Computed values

Formula, Space group, Method, Remark, Mixing enthalpy with respect to P2/c ZrBr₄ and P2/c HfBr₄ [meV per atom]
ZrHfBr₈, No. 3, LDA, doubtful: it includes the strain energy of another functional's geometry, -0.097